First-principles data

Crystal & Symmetry & Case & Method & Remark & Result \\
\hline
La$_3$RuSn & Fmmm & - & PET-OMat-S (machine-learned potential) & - & minimum optical phonon frequency ω$_{min}$ at the Γ point (imaginary modes negative) 39.13 1/cm \\
NbRhCu$_2$Ni$_2$ & Imm2 & - & PET-OMat-S (machine-learned potential) & - & minimum optical phonon frequency ω$_{min}$ at the Γ point (imaginary modes negative) 96.77 1/cm \\
Y$_2$Sc$_2$Ge$_2$N & I4/mmm & - & PET-OMAD-S (machine-learned potential) & - & minimum optical phonon frequency ω$_{min}$ at the Γ point (imaginary modes negative) 103.3 1/cm \\
ScAgHfSe$_4$ & Imma & - & PET-OMat-S (machine-learned potential) & - & minimum optical phonon frequency ω$_{min}$ at the Γ point (imaginary modes negative) 45.13 1/cm \\
USb$_2$ & Pnma & - & DFT-PBEsol & - & minimum optical phonon frequency ω$_{min}$ at the Γ point (imaginary modes negative) 37.15 1/cm \\
Ba3PbO4 & Cmmm & - & MACE-MPA-0 (machine-learned potential) & - & minimum optical phonon frequency ω$_{min}$ at the Γ point (imaginary modes negative) -119.5 1/cm \\
MoRhCo$_6$ & P4/mmm & - & PET-OMat-S (machine-learned potential) & - & minimum optical phonon frequency ω$_{min}$ at the Γ point (imaginary modes negative) 140.2 1/cm \\
Ba5Mg & P4/mmm & - & PET-OMat-S (machine-learned potential) & - & minimum optical phonon frequency ω$_{min}$ at the Γ point (imaginary modes negative) 27.92 1/cm \\
HoFe3Zn2 & P6/mmm & - & PET-OMat-S (machine-learned potential) & - & minimum optical phonon frequency ω$_{min}$ at the Γ point (imaginary modes negative) 40.89 1/cm \\
HfZrS$_2$Te$_2$ & - & two-dimensional (2D) nanosheet, uniaxially strained in-plane by +1.5%, normal to a shortest lattice vector & DFT-r2SCAN & doubtful: the k-mesh, or the interpolation on it, may be too coarse & minimum optical phonon frequency ω$_{min}$ at the Γ point (imaginary modes negative) -108.3 1/cm \\
NaSnH & P2$_1$/m & - & BEEF-vdW & - & minimum optical phonon frequency ω$_{min}$ at the Γ point (imaginary modes negative) -38.17 1/cm \\
Mn3Cu2IrSi6 & C2/m & - & SevenNet-0 (machine-learned potential) & - & minimum optical phonon frequency ω$_{min}$ at the Γ point (imaginary modes negative) 43.35 1/cm \\
C$_8$H$_7$BrSe$_2$ & P$\bar{1}$ & - & rVV10 & - & minimum optical phonon frequency ω$_{min}$ at the Γ point (imaginary modes negative) 21.37 1/cm \\
PdAuAl$_2$ & P$\bar{3}$m1 & - & MACE-MPA-0 (machine-learned potential) & - & minimum optical phonon frequency ω$_{min}$ at the Γ point (imaginary modes negative) 83.94 1/cm \\
Gd$_2$Sn$_2$O$_7$ & C2/m & - & CHGNet 0.3.0 (machine-learned potential) & - & minimum optical phonon frequency ω$_{min}$ at the Γ point (imaginary modes negative) 76.98 1/cm \\
AuCd$_4$ & I4/mmm & - & PET-MAD-S 1.6 (machine-learned potential) & - & minimum optical phonon frequency ω$_{min}$ at the Γ point (imaginary modes negative) 21.30 1/cm \\
CoPdCu & Imm2 & - & MACE-MPA-0 (machine-learned potential) & - & minimum optical phonon frequency ω$_{min}$ at the Γ point (imaginary modes negative) 127.7 1/cm \\
CsKNaYCl$_6$ & F$\bar{4}$3m & - & DFT (LDA) & - & minimum optical phonon frequency ω$_{min}$ at the Γ point (imaginary modes negative) -58.38 1/cm \\
SrNi2Ga2 & P4/nmm & - & DFT-PBEsol & - & minimum optical phonon frequency ω$_{min}$ at the Γ point (imaginary modes negative) 56.35 1/cm \\
LaRuFeSi$_2$ & I$\bar{4}$m2 & - & DFT-PBEsol & - & minimum optical phonon frequency ω$_{min}$ at the Γ point (imaginary modes negative) 136.7 1/cm \\
FePd5 & P4/mmm & - & DFT-PBEsol & - & minimum optical phonon frequency ω$_{min}$ at the Γ point (imaginary modes negative) 76.27 1/cm \\
Os4Pd5 & I4/mmm & - & DFT-PBEsol & - & minimum optical phonon frequency ω$_{min}$ at the Γ point (imaginary modes negative) 88.46 1/cm \\
TiPdSi & P6$_3$mc & - & DFT-HSE06 & - & minimum optical phonon frequency ω$_{min}$ at the Γ point (imaginary modes negative) 117.0 1/cm \\
InAl$_5$P$_2$As$_4$ & Cm & - & PET-MAD-S 1.6 (machine-learned potential) & - & minimum optical phonon frequency ω$_{min}$ at the Γ point (imaginary modes negative) 58.36 1/cm \\
C5H5Br5 & P21/c & at 8 GPa & r2SCAN+D3(BJ) & - & minimum optical phonon frequency ω$_{min}$ at the Γ point (imaginary modes negative) 51.10 1/cm \\
CdTl$_4$P$_4$Se & R3m & - & PET-MAD-S 1.6 (machine-learned potential) & - & minimum optical phonon frequency ω$_{min}$ at the Γ point (imaginary modes negative) 21.92 1/cm \\
RuCo$_4$NiIn$_2$ & R$\bar{3}$m & - & PET-OMat-S (machine-learned potential) & - & minimum optical phonon frequency ω$_{min}$ at the Γ point (imaginary modes negative) 71.03 1/cm \\
Sn$_3$N$_4$ & Pnma & - & DFT-r2SCAN & - & minimum optical phonon frequency ω$_{min}$ at the Γ point (imaginary modes negative) -75.89 1/cm \\
Fe$_2$Rh$_2$Pd$_3$ & R3m & - & MACE-MPA-0 (machine-learned potential) & - & minimum optical phonon frequency ω$_{min}$ at the Γ point (imaginary modes negative) 47.87 1/cm \\
W$_4$MoN$_5$ & P$\bar{6}$m2 & - & PET-OMat-S (machine-learned potential) & - & minimum optical phonon frequency ω$_{min}$ at the Γ point (imaginary modes negative) 47.69 1/cm \\
MoCo$_2$Ni & I$\bar{4}$m2 & - & EAM (force field) & - & minimum optical phonon frequency ω$_{min}$ at the Γ point (imaginary modes negative) 137.2 1/cm \\
Ga$_4$AlPN$_6$ & R3 & - & DFT-PBEsol & - & minimum optical phonon frequency ω$_{min}$ at the Γ point (imaginary modes negative) 105.7 1/cm; relative permittivity ε$_r$ (electronic contribution, averaged over directions) 7.752; mean long-wavelength refractive index 2.784 \\